Relaxed structures from a DFT study of Ni substituting for Al at the Σ3 (112)[1-10] symmetric tilt grain boundary in L12 Al3Sc

They can include metastable forms and reference structures, such as a clean host or a free molecule. Learned potentials proposed many of the starting structures, and made any amorphous part.

A periodic cell (Al179NiSc60), relaxed in r2SCAN with the first 40 atoms held:
240
Lattice="11.5587 7.0782 0 -11.5587 7.0782 0 0 0 25.6101" pbc="T T T"
Sc 0 2.244 0.125
Sc 0 9.322 0.125
Al -7.167 4.613 0.354
Al -4.392 4.613 0.354
Al 4.392 4.613 0.354
Al 7.167 4.613 0.354
Al -1.486 4.699 0.416
Al 1.485 4.699 0.416
Al -1.486 11.777 0.416
Al 1.485 11.777 0.416
Sc -2.957 2.21 0.86
Sc 2.957 2.21 0.86
Al -5.78 9.195 0.866
Al 5.779 9.195 0.866
Sc -2.957 9.288 0.86
Sc 2.957 9.288 0.86
Al -10.169 7.025 1.826
Al -1.39 7.025 1.826
Al 1.39 7.025 1.826
Al 10.169 7.025 1.826
Al -7.186 6.944 1.862
Al -4.374 6.944 1.862
Al 4.373 6.943 1.862
Al 7.185 6.943 1.862
Al -5.78 4.835 23.697
Sc -2.883 4.805 23.654
Sc 2.883 4.805 23.654
Al 5.779 4.835 23.697
Sc -2.883 11.883 23.654
Sc 2.883 11.883 23.654
Al 0 4.733 23.753
Al 0 11.811 23.753
Al -9.997 7.127 24.718
Al -1.562 7.127 24.718
Al 1.562 7.127 24.718
Al 9.997 7.127 24.718
Al -7.208 7.172 24.718
Al -4.351 7.172 24.718
Al 4.351 7.172 24.718
Al 7.208 7.172 24.718
Al -2.9 4.573 2.748
Al 2.901 4.567 2.748
Al -2.9 11.649 2.743
Al 2.902 11.649 2.745
Sc -5.78 4.562 2.779
Sc -0.001 4.615 2.779
Sc 5.78 4.56 2.782
Sc 0.003 11.692 2.776
Al -1.424 2.22 3.41
Al 1.422 2.22 3.412
Al -1.422 9.295 3.408
Al 1.424 9.297 3.411
Al -7.225 9.277 3.471
Al -4.336 9.277 3.472
Al 4.336 9.277 3.47
Al 7.223 9.28 3.472
Al 0.001 14.06 4.35
Sc -8.675 6.965 4.357
Al -5.781 6.96 4.356
Sc -2.883 6.968 4.366
Al 0.001 6.978 4.353
Sc 2.884 6.96 4.359
Al 5.779 6.963 4.35
Sc 8.677 6.965 4.355
Al -7.226 4.613 5.231
Al -4.333 4.614 5.234
Al -1.445 4.62 5.229
Al 1.444 4.615 5.225
Al 4.335 4.606 5.236
Al 7.224 4.61 5.232
Al -1.439 11.695 5.213
Al 1.447 11.697 5.223
Al -2.885 2.254 5.986
Sc -0.005 2.251 5.982
Al 2.882 2.253 5.992
Sc -5.779 9.314 6
Al -2.882 9.327 5.992
Sc 0 9.33 5.973
Al 2.88 9.332 5.985
Sc 5.776 9.315 5.998
Al 7.231 6.948 6.848
Al 4.327 6.947 6.855
Al -10.118 6.967 6.875
Al -7.229 6.955 6.867
Al -4.33 6.96 6.873
Al -1.435 6.96 6.878
Al 1.439 6.959 6.872
Al 10.118 6.962 6.871
Sc -2.864 11.673 7.715
Al -5.783 4.598 7.762
Sc -2.899 4.606 7.778
Al -0.001 4.61 7.759
Sc 2.901 4.607 7.77
Al 5.821 4.575 7.842
Al 0.004 11.689 7.756
Sc 2.892 11.689 7.768
Al -1.438 2.235 8.486
Al 1.435 2.246 8.487
Al -7.227 9.297 8.465
Al -1.428 9.314 8.48
Al 1.434 9.317 8.473
Al 4.322 9.308 8.467
Al 7.222 9.291 8.465
Al -4.332 9.359 8.501
Sc 5.755 6.987 9.303
Al 2.904 6.948 9.389
Al 8.6 6.871 9.382
Al -8.655 6.965 9.389
Sc -5.777 6.971 9.351
Al -2.904 6.966 9.398
Sc 0.003 6.977 9.412
Sc -0.018 14.055 9.412
Ni 7.191 4.58 10.049
Al -1.503 4.681 10.389
Al 1.519 4.703 10.379
Al -1.643 11.811 10.399
Al 1.49 11.783 10.365
Al -7.198 4.666 10.491
Al -4.359 4.656 10.508
Al 4.53 4.68 10.463
Sc -2.909 2.215 10.839
Sc 2.908 2.3 10.848
Sc 2.875 9.355 10.847
Al -0.002 2.344 10.943
Al 5.775 9.295 10.9
Sc -2.891 9.38 10.863
Al -5.717 9.462 10.857
Al -0.015 9.452 10.935
Al 7.167 6.567 11.749
Al -10.002 7.037 11.905
Al -7.202 7.011 11.911
Al -4.357 6.995 11.915
Al -1.561 7.032 11.913
Al 1.553 7.036 11.918
Al 4.343 6.989 11.91
Al 9.966 7.019 11.931
Sc 0.006 4.829 12.925
Sc -0.006 11.911 12.901
Al 7.158 9.531 13.142
Al -1.497 2.368 13.208
Al 1.49 2.377 13.213
Al -7.15 9.55 13.151
Al -4.384 9.511 13.182
Al -1.478 9.453 13.224
Al 1.481 9.459 13.219
Al 4.388 9.538 13.155
Sc -2.954 4.867 13.665
Sc 2.957 4.864 13.67
Al 5.782 4.936 13.691
Al -5.775 4.96 13.652
Sc -2.943 11.919 13.708
Sc 2.956 11.948 13.664
Al -10.172 7.13 14.622
Al -1.387 7.131 14.632
Al 1.389 7.132 14.631
Al 10.171 7.127 14.632
Al 7.192 7.203 14.609
Al -7.181 7.213 14.658
Al -4.37 7.206 14.67
Al 4.378 7.206 14.658
Al -2.901 2.503 15.54
Al 2.901 2.505 15.546
Al 2.903 9.584 15.546
Sc -0.003 2.464 15.575
Sc 0.002 9.543 15.587
Sc -5.779 9.593 15.589
Al -2.897 9.573 15.562
Sc 5.786 9.588 15.571
Al -1.424 4.856 16.218
Al 1.423 4.858 16.214
Al -1.421 11.932 16.23
Al 1.427 11.938 16.213
Al -7.217 4.876 16.272
Al -4.333 4.872 16.276
Al 4.333 4.876 16.281
Al 7.22 4.877 16.281
Al 5.784 7.191 17.148
Al 0.001 0.097 17.154
Sc -8.672 7.19 17.158
Al -5.777 7.193 17.161
Sc -2.882 7.187 17.167
Al 0.001 7.173 17.156
Sc 2.885 7.191 17.161
Sc 8.673 7.189 17.152
Al -1.446 2.458 18.023
Al 1.442 2.456 18.024
Al -7.228 9.545 18.033
Al -4.332 9.545 18.037
Al -1.442 9.534 18.033
Al 1.447 9.535 18.029
Al 4.336 9.545 18.027
Al 7.226 9.545 18.027
Sc -5.778 4.842 18.804
Al -2.88 4.823 18.794
Sc 0.001 4.822 18.782
Al 2.881 4.827 18.793
Sc 5.779 4.842 18.806
Al -2.88 11.903 18.794
Sc 0.004 11.899 18.783
Al 2.884 11.905 18.79
Al -10.119 7.191 19.672
Al -7.231 7.204 19.665
Al -4.327 7.204 19.667
Al -1.438 7.191 19.677
Al 1.44 7.191 19.675
Al 4.33 7.205 19.662
Al 7.232 7.204 19.661
Al 10.119 7.192 19.67
Sc -2.894 2.47 20.568
Al -0.001 2.46 20.551
Sc 2.893 2.47 20.569
Sc -2.894 9.548 20.573
Al 0.001 9.539 20.556
Sc 2.894 9.549 20.569
Al -5.779 9.567 20.559
Al 5.78 9.567 20.555
Al -1.431 4.834 21.284
Al 1.431 4.835 21.284
Al -7.228 4.86 21.278
Al -4.328 4.859 21.276
Al 4.329 4.861 21.278
Al 7.231 4.861 21.276
Al -1.431 11.914 21.284
Al 1.433 11.915 21.283
Sc -5.779 7.208 22.142
Sc 5.781 7.209 22.14
Sc 0 0.098 22.21
Al -8.656 7.204 22.19
Al -2.903 7.203 22.19
Sc 0.001 7.176 22.212
Al 2.904 7.204 22.19
Al 8.656 7.204 22.188
Al -1.493 2.384 23.177
Al 1.492 2.384 23.178
Al -1.494 9.462 23.18
Al 1.494 9.462 23.179
Al -7.201 9.494 23.29
Al -4.36 9.496 23.289
Al 4.359 9.494 23.29
Al 7.199 9.496 23.287

A slab (Al179NiSc60, net moment 1.3 μB), relaxed in r2SCAN with the first 40 atoms held:
240
Lattice="11.5587 7.0782 0 -11.5587 7.0782 0 0 0 37.88" pbc="T T F"
Sc -2.837 4.815 17.928
Sc 2.929 4.818 17.918
Sc -2.837 11.892 17.928
Sc 2.929 11.896 17.918
Al -5.735 4.847 17.97
Al 0.047 4.75 18.023
Al 5.824 4.847 17.97
Al 0.047 11.828 18.023
Al -9.948 7.14 18.99
Al -1.516 7.138 18.99
Al 1.611 7.14 18.99
Al 10.043 7.139 18.99
Al -7.164 7.185 18.992
Al -4.304 7.18 18.992
Al 4.395 7.185 18.992
Al 7.255 7.18 18.992
Sc 0.047 2.251 20.009
Sc 0.047 9.329 20.009
Al -7.126 4.617 20.231
Al -4.346 4.615 20.234
Al 4.433 4.617 20.231
Al 7.213 4.615 20.234
Al -1.445 4.704 20.295
Al 1.534 4.707 20.292
Al -1.445 11.782 20.295
Al 1.534 11.785 20.292
Sc -2.911 2.212 20.728
Sc 2.998 2.212 20.741
Al -5.736 9.197 20.747
Al 5.823 9.198 20.747
Sc -2.911 9.29 20.728
Sc 2.998 9.29 20.741
Al -7.139 6.947 21.748
Al 4.42 6.946 21.748
Al -10.132 7.026 21.709
Al -1.352 7.026 21.714
Al 1.427 7.026 21.709
Al 10.207 7.026 21.714
Al -4.331 6.947 21.751
Al 7.228 6.947 21.751
Al -2.576 7.111 6.492
Al -0.068 0.552 6.575
Al 8.643 7.188 6.57
Al 0.092 7.706 6.595
Al -5.52 7.152 6.691
Al 1.641 2.506 7.146
Al 1.76 9.596 7.126
Al -1.681 2.513 7.211
Ni 6.075 7.388 7.225
Al -7.171 9.404 7.213
Al 4.472 9.352 7.191
Al 7.24 9.466 7.221
Al -1.675 9.581 7.186
Al -4.297 9.485 7.265
Sc -0.067 4.969 7.477
Sc -0.026 11.993 7.494
Al 5.806 4.899 7.903
Al -5.765 4.771 8.004
Sc 2.994 4.775 8.024
Sc 3.025 11.877 8.02
Sc -2.99 4.819 8.126
Sc -2.97 11.888 8.132
Al -10.043 7.193 8.756
Al 1.541 7.18 8.786
Al -7.185 7.197 8.927
Al -1.425 7.199 8.921
Al 4.396 7.171 8.89
Al 10.12 7.191 8.917
Al -4.244 7.233 9.034
Al 7.336 7.213 9.1
Al 2.93 2.44 9.708
Sc 0.042 2.489 9.693
Al 2.963 9.519 9.689
Sc 0.063 9.564 9.676
Al -2.856 2.464 9.793
Al -2.85 9.541 9.784
Sc 5.831 9.55 9.842
Sc -5.743 9.561 9.806
Al -1.368 4.868 10.503
Al 1.453 4.867 10.467
Al -1.358 11.935 10.505
Al 1.46 11.95 10.452
Al -7.196 4.843 10.572
Al -4.302 4.847 10.62
Al 4.368 4.837 10.556
Al 7.264 4.833 10.617
Al 0.055 0.13 11.376
Sc -8.639 7.204 11.427
Al -5.747 7.2 11.443
Al 0.065 7.212 11.379
Sc 2.941 7.203 11.405
Sc -2.834 7.196 11.475
Al 5.824 7.197 11.469
Sc 8.736 7.194 11.495
Al 1.481 2.491 12.233
Al 1.49 9.565 12.225
Al -1.384 2.489 12.26
Al -7.187 9.547 12.282
Al -4.29 9.548 12.299
Al 4.375 9.549 12.293
Al -1.378 9.561 12.252
Al 7.276 9.555 12.316
Sc -5.74 4.845 13.093
Al -2.829 4.829 13.093
Al 2.92 4.838 13.056
Sc 5.82 4.837 13.097
Sc 0.049 4.854 13.055
Al -2.828 11.899 13.088
Sc 0.053 11.925 13.053
Al 2.921 11.913 13.065
Al -10.072 7.215 13.929
Al -7.196 7.215 13.933
Al -4.282 7.216 13.948
Al -1.386 7.216 13.943
Al 1.491 7.215 13.923
Al 4.364 7.213 13.932
Al 10.174 7.212 13.95
Al 7.279 7.211 13.954
Al 0.048 2.482 14.8
Sc 2.936 2.485 14.827
Al -5.736 9.571 14.814
Sc -2.843 9.556 14.845
Al 0.048 9.556 14.796
Sc 2.936 9.562 14.832
Al 5.822 9.572 14.82
Sc -2.844 2.479 14.853
Al -7.186 4.871 15.548
Al 1.477 4.852 15.546
Al 4.372 4.871 15.546
Al 1.477 11.928 15.548
Al -4.283 4.869 15.556
Al -1.383 4.85 15.557
Al 7.275 4.863 15.557
Al -1.382 11.925 15.556
Sc -5.736 7.22 16.414
Sc 5.823 7.218 16.415
Sc 0.048 0.117 16.474
Al -8.612 7.219 16.453
Al -2.858 7.216 16.465
Sc 0.046 7.196 16.474
Al 2.947 7.219 16.453
Al 8.702 7.215 16.466
Al 1.543 2.397 17.448
Al 1.544 9.474 17.449
Al -1.449 2.395 17.458
Al -1.45 9.473 17.455
Al -7.158 9.506 17.559
Al -4.309 9.504 17.572
Al 4.403 9.507 17.558
Al 7.248 9.504 17.573
Al -2.857 4.576 22.624
Al 2.944 4.574 22.624
Al -2.857 11.655 22.625
Al 2.944 11.652 22.623
Sc -5.739 4.563 22.657
Sc 0.046 4.616 22.651
Sc 5.82 4.564 22.656
Sc 0.046 11.694 22.652
Al -1.382 2.222 23.289
Al 1.465 2.22 23.29
Al -4.29 9.28 23.35
Al -1.382 9.3 23.288
Al 1.466 9.298 23.291
Al 7.269 9.28 23.35
Al -7.175 9.281 23.356
Al 4.384 9.28 23.356
Sc -8.63 6.974 24.237
Al -5.73 6.966 24.233
Al 0.036 6.984 24.223
Sc 2.929 6.974 24.238
Al 5.829 6.966 24.233
Al 0.036 14.063 24.223
Sc -2.843 6.971 24.261
Sc 8.715 6.971 24.262
Al -7.177 4.61 25.111
Al -4.293 4.611 25.101
Al -1.399 4.611 25.089
Al 1.488 4.612 25.1
Al 4.382 4.61 25.11
Al 7.265 4.611 25.101
Al -1.399 11.689 25.089
Al 1.488 11.691 25.101
Al -2.841 2.235 25.895
Sc 0.035 2.25 25.861
Al 2.933 2.243 25.914
Sc -5.723 9.32 25.879
Al -2.841 9.313 25.895
Sc 0.035 9.328 25.861
Al 2.933 9.322 25.915
Sc 5.836 9.32 25.879
Al -10.111 6.968 26.728
Al -7.139 6.963 26.731
Al 1.448 6.968 26.729
Al 4.419 6.963 26.732
Al -4.289 6.959 26.797
Al -1.398 6.962 26.791
Al 7.269 6.959 26.798
Al 10.16 6.962 26.791
Sc -2.843 4.563 27.541
Sc -2.844 11.641 27.541
Al -5.716 4.586 27.65
Al 0.029 4.587 27.64
Sc 2.933 4.627 27.607
Al 0.028 11.665 27.639
Sc 2.933 11.706 27.609
Al 5.842 4.586 27.65
Al -1.379 2.226 28.45
Al 1.449 2.274 28.44
Al -7.139 9.353 28.442
Al 1.449 9.351 28.44
Al 4.42 9.351 28.442
Al -4.306 9.303 28.455
Al -1.379 9.305 28.45
Al 7.253 9.303 28.456
Al -8.625 7.115 28.989
Al 2.934 7.111 28.993
Al -2.844 6.848 29.329
Al 8.715 6.848 29.329
Sc -5.774 6.954 29.366
Sc 0.089 6.952 29.364
Sc 5.785 6.954 29.367
Sc 0.09 14.031 29.363
Al -7.055 4.489 30.185
Al -4.26 4.541 30.177
Al -1.425 4.542 30.18
Al 1.368 4.493 30.178
Al 4.499 4.492 30.185
Al 7.297 4.541 30.177
Al -1.426 11.62 30.18
Al 1.363 11.569 30.177
Sc -2.839 2.107 30.911
Sc 2.938 2.115 30.923
Al 0.014 2.34 30.922
Sc -2.841 9.185 30.911
Sc 2.938 9.195 30.923
Al -5.701 9.417 30.928
Al 0.012 9.417 30.923
Al 5.859 9.416 30.929
Al -8.632 6.216 31.4
Al 2.927 6.221 31.408

A slab (Al179NiSc60, net moment 1.1 μB), relaxed in r2SCAN with the first 40 atoms held:
240
Lattice="11.5587 7.0782 0 -11.5587 7.0782 0 0 0 37.88" pbc="T T F"
Sc -2.837 4.815 17.928
Sc 2.929 4.818 17.918
Sc -2.837 11.892 17.928
Sc 2.929 11.896 17.918
Al -5.735 4.847 17.97
Al 0.047 4.75 18.023
Al 5.824 4.847 17.97
Al 0.047 11.828 18.023
Al -9.948 7.14 18.99
Al -1.516 7.138 18.99
Al 1.611 7.14 18.99
Al 10.043 7.139 18.99
Al -7.164 7.185 18.992
Al -4.304 7.18 18.992
Al 4.395 7.185 18.992
Al 7.255 7.18 18.992
Sc 0.047 2.251 20.009
Sc 0.047 9.329 20.009
Al -7.126 4.617 20.231
Al -4.346 4.615 20.234
Al 4.433 4.617 20.231
Al 7.213 4.615 20.234
Al -1.445 4.704 20.295
Al 1.534 4.707 20.292
Al -1.445 11.782 20.295
Al 1.534 11.785 20.292
Sc -2.911 2.212 20.728
Sc 2.998 2.212 20.741
Al -5.736 9.197 20.747
Al 5.823 9.198 20.747
Sc -2.911 9.29 20.728
Sc 2.998 9.29 20.741
Al -7.139 6.947 21.748
Al 4.42 6.946 21.748
Al -10.132 7.026 21.709
Al -1.352 7.026 21.714
Al 1.427 7.026 21.709
Al 10.207 7.026 21.714
Al -4.331 6.947 21.751
Al 7.228 6.947 21.751
Al 9.01 7.141 6.482
Al -2.406 7.161 6.532
Al 0.118 0.625 6.586
Al -5.286 7.056 6.647
Al 6.063 7.132 6.692
Al 1.691 2.614 7.1
Al -1.569 9.617 7.136
Al -1.608 2.554 7.176
Al -7.118 9.396 7.215
Al 4.372 9.365 7.205
Al 1.574 9.499 7.168
Ni -0.105 7.794 7.255
Al -4.226 9.429 7.261
Al 7.311 9.442 7.261
Sc -0.06 5.136 7.381
Sc -0.04 12.052 7.516
Al -5.784 4.732 7.949
Sc 3.039 4.827 8.015
Al 5.818 4.752 7.982
Sc 2.984 11.822 8.005
Sc -2.992 4.826 8.091
Sc -2.962 11.903 8.099
Al -9.992 7.198 8.775
Al 1.564 7.202 8.824
Al -7.145 7.171 8.86
Al 4.408 7.191 8.942
Al 10.152 7.22 8.917
Al 7.333 7.229 9.031
Al -4.223 7.229 9.058
Al -1.454 7.176 9.056
Sc 0.073 2.508 9.671
Al 2.96 2.452 9.677
Al 2.944 9.52 9.736
Sc 0.053 9.552 9.725
Al -2.837 2.468 9.766
Sc -5.718 9.546 9.821
Sc 5.833 9.545 9.818
Al -2.842 9.555 9.8
Al -1.372 4.85 10.516
Al 1.458 4.878 10.459
Al -1.355 11.949 10.494
Al 1.456 11.945 10.458
Al -7.197 4.835 10.551
Al -4.299 4.832 10.607
Al 4.375 4.836 10.566
Al 7.271 4.842 10.606
Al 0.066 0.141 11.373
Sc -8.622 7.205 11.406
Al -5.743 7.194 11.437
Al 0.058 7.208 11.429
Sc 2.927 7.198 11.426
Al 5.821 7.194 11.444
Sc -2.843 7.193 11.507
Sc 8.729 7.196 11.471
Al -1.374 2.482 12.249
Al 1.49 2.491 12.223
Al -7.18 9.547 12.28
Al 4.376 9.545 12.288
Al 7.274 9.548 12.299
Al -4.286 9.556 12.307
Al -1.385 9.569 12.277
Al 1.487 9.57 12.253
Sc -5.741 4.839 13.084
Al -2.829 4.818 13.09
Sc 0.053 4.843 13.067
Al 2.923 4.832 13.062
Sc 5.822 4.842 13.089
Al -2.829 11.908 13.09
Sc 0.051 11.935 13.054
Al 2.921 11.914 13.06
Al -10.069 7.217 13.922
Al -7.196 7.213 13.93
Al 1.491 7.213 13.937
Al 4.368 7.213 13.932
Al 7.282 7.213 13.947
Al 10.174 7.215 13.941
Al -4.287 7.213 13.955
Al -1.385 7.211 13.955
Sc -2.841 2.478 14.841
Al 0.049 2.476 14.798
Sc 2.936 2.483 14.826
Al -5.738 9.572 14.817
Al 0.048 9.562 14.807
Sc 2.938 9.562 14.835
Al 5.825 9.572 14.816
Sc -2.846 9.557 14.852
Al -7.186 4.87 15.545
Al 4.373 4.867 15.547
Al 1.478 11.933 15.547
Al -1.383 4.844 15.56
Al 1.478 4.848 15.551
Al -4.286 4.862 15.556
Al 7.276 4.868 15.555
Al -1.384 11.93 15.556
Sc -5.737 7.219 16.414
Sc 5.823 7.22 16.413
Sc 0.047 0.117 16.474
Al -8.612 7.218 16.451
Al -2.859 7.215 16.469
Sc 0.047 7.194 16.477
Al 2.948 7.219 16.457
Al 8.702 7.216 16.463
Al 1.544 2.396 17.449
Al -1.449 2.396 17.454
Al -1.449 9.473 17.457
Al 1.542 9.475 17.451
Al -7.157 9.507 17.556
Al -4.311 9.504 17.572
Al 4.402 9.506 17.558
Al 7.25 9.504 17.571
Al -2.857 4.577 22.625
Al 2.944 4.574 22.623
Al -2.857 11.655 22.625
Al 2.944 11.652 22.624
Sc -5.739 4.564 22.656
Sc 0.046 4.616 22.651
Sc 5.82 4.563 22.656
Sc 0.046 11.694 22.652
Al -1.382 2.222 23.288
Al 1.465 2.22 23.291
Al -4.29 9.28 23.35
Al -1.382 9.3 23.289
Al 1.465 9.298 23.291
Al 7.268 9.28 23.35
Al -7.175 9.281 23.356
Al 4.383 9.281 23.356
Sc -8.63 6.974 24.237
Al -5.73 6.965 24.233
Al 0.036 6.984 24.223
Sc 2.929 6.974 24.237
Al 5.829 6.965 24.233
Al 0.036 14.063 24.223
Sc -2.843 6.971 24.262
Sc 8.715 6.971 24.262
Al -7.177 4.61 25.111
Al -4.293 4.611 25.101
Al -1.399 4.611 25.089
Al 1.488 4.612 25.1
Al 4.382 4.61 25.11
Al 7.265 4.611 25.101
Al -1.399 11.689 25.089
Al 1.488 11.69 25.101
Al -2.841 2.235 25.895
Sc 0.035 2.249 25.86
Al 2.933 2.243 25.914
Sc -5.723 9.32 25.879
Al -2.841 9.313 25.895
Sc 0.035 9.327 25.861
Al 2.933 9.322 25.915
Sc 5.836 9.32 25.879
Al -10.111 6.968 26.728
Al -7.139 6.963 26.731
Al 1.448 6.968 26.729
Al 4.418 6.963 26.732
Al -4.29 6.959 26.797
Al -1.398 6.962 26.791
Al 7.269 6.959 26.797
Al 10.16 6.962 26.791
Sc -2.843 4.563 27.541
Sc -2.844 11.641 27.541
Al -5.716 4.586 27.65
Al 0.029 4.587 27.64
Sc 2.933 4.627 27.606
Al 5.842 4.586 27.65
Al 0.028 11.665 27.639
Sc 2.933 11.706 27.61
Al -1.379 2.227 28.45
Al 1.448 2.274 28.439
Al -7.138 9.353 28.441
Al 1.449 9.351 28.44
Al 4.42 9.351 28.442
Al -4.306 9.303 28.455
Al -1.38 9.305 28.45
Al 7.253 9.302 28.456
Al -8.625 7.116 28.988
Al 2.934 7.11 28.994
Al -2.844 6.848 29.329
Al 8.715 6.848 29.33
Sc -5.775 6.954 29.366
Sc 0.089 6.952 29.364
Sc 5.785 6.954 29.367
Sc 0.09 14.031 29.363
Al -7.054 4.488 30.185
Al -4.26 4.541 30.177
Al -1.425 4.542 30.18
Al 1.368 4.494 30.178
Al 4.498 4.492 30.185
Al 7.297 4.542 30.177
Al -1.426 11.62 30.18
Al 1.363 11.569 30.178
Sc -2.839 2.107 30.911
Sc 2.938 2.115 30.922
Al 0.014 2.34 30.922
Sc -2.842 9.185 30.911
Sc 2.938 9.195 30.924
Al -5.702 9.418 30.928
Al 0.012 9.417 30.923
Al 5.859 9.416 30.929
Al -8.631 6.216 31.398
Al 2.926 6.221 31.409
